{"compound": "2H-TaSe2", "space_group": "P63/mmc", "system": "-0.8% uniaxial strain along [1-100]", "expt.": "unstrained TaSe2 (2H, P63/mmc): band gap 0 eV (a metal, no gap)", "method": "r²SCAN+D3(BJ)", "calculated band gap [eV]": 0.00}
{"compound": "Na2AcLuSe4", "space_group": "P2/m", "method": "HSE06", "calculated band gap [eV]": 2.91}